perturbation theory (r2SCAN) run on In7AlP8 (F-43m) finished: ion-clamped dielectric constant passed to AMSET = 9.2
perturbation theory (r2SCAN) run on CdGaSbS (R3m), temperature: 300, bands: hse06, carriers: electrons, doping: 18 finished: ion-clamped dielectric constant passed to AMSET = 9.3
perturbation theory (r2SCAN) run on K2Mg2Si2O7 (P-31m) finished: ion-clamped dielectric constant passed to AMSET = 2.8
perturbation theory (r2SCAN) run on 4H-zinc sulfide finished: ion-clamped dielectric constant passed to AMSET = 5.4
perturbation theory (r2SCAN) run on CaHgO₂ (R3̄m), temperature: 300, bands: hse06, carriers: electrons, doping: 19 finished: ion-clamped dielectric constant passed to AMSET = 4.0
perturbation theory (r2SCAN) run on BiIrTe (P2₁3) finished: ion-clamped dielectric constant passed to AMSET = 23.4
perturbation theory (r2SCAN) run on CuCd2AlSe2S2 (Cm) finished: ion-clamped dielectric constant passed to AMSET = 6.0
perturbation theory (r2SCAN) run on TiGeO₄ (Cmmm) finished: ion-clamped dielectric constant passed to AMSET = 5.4
perturbation theory (r2SCAN) run on HgZnS2 (R3m) finished: ion-clamped dielectric constant passed to AMSET = 7.2
perturbation theory (r2SCAN) run on ordered ZnSnSb₁.₅P₀.₅ (C2), temperature: 900, bands: hse06, carriers: electrons, doping: 19 finished: ion-clamped dielectric constant passed to AMSET = 15.9
perturbation theory (r2SCAN) run on Mg₂CdO₃ (P3̄m1) finished: ion-clamped dielectric constant passed to AMSET = 3.8
perturbation theory (r2SCAN) run on Ba₃GaN₃ (P6₃/m) finished: ion-clamped dielectric constant passed to AMSET = 6.8
perturbation theory (r2SCAN) run on GeSiO3 (R-3) finished: ion-clamped dielectric constant passed to AMSET = 4.6
perturbation theory (r2SCAN) run on Ca2BiScO6 (P21/c) finished: ion-clamped dielectric constant passed to AMSET = 4.4
perturbation theory (r2SCAN) run on Li3As (P63/mmc) finished: ion-clamped dielectric constant passed to AMSET = 6.5
perturbation theory (r2SCAN) run on ZnInAsSe (Pmn2₁), temperature: 600, bands: hse06, carriers: holes, doping: 19 finished: ion-clamped dielectric constant passed to AMSET = 9.0